When sulfur incorporated on the oxygen sublattice next to a copper interstitial in monoclinic HfO2 (charge 0, spin 1/2, on the O site with 3 Hf at a mean 2.08 Å, about C1 symmetry, nucleus: Cu with 2 O at 1.98 to 2.31 Å, 1 S at 2.20 Å and 4 Hf at 2.65 to 2.84 Å, part of the defect and with the most spin) is calculated with HSE06 (remark: transition-metal guests' couplings missed their lab check; this charge is never the stable one), the copper-63 isotropic hyperfine parameter is 2093 MHz and the dipolar ⁶³Cu hyperfine coupling A_dip (A∥ = A_iso + 2A_dip) is 43.9 MHz.